DFT results

[r2SCAN] tetragonal Ni12AgSb3 (P4/mmm, No. 123): formation energy = -0.01 eV per atom
[r2SCAN] tetragonal Mg3Pt12Ge (P4/mmm, No. 123): mean Bader basin volume (Mg) = 4.9 Å³, mean Bader basin volume (Pt) = 18.0 Å³, mean Bader basin volume (Ge) = 11.9 Å³